Calculated properties

DFT (r2SCAN) gives CaPd6Sc5 (space group Cmmm) a states at the Fermi level per eV per atom of its element (Ca 3d) of 0.28, a states at the Fermi level per eV per atom of its element (Sc 3d) of 0.70 and a states at the Fermi level per eV per atom of its element (Pd 4d) of 0.17.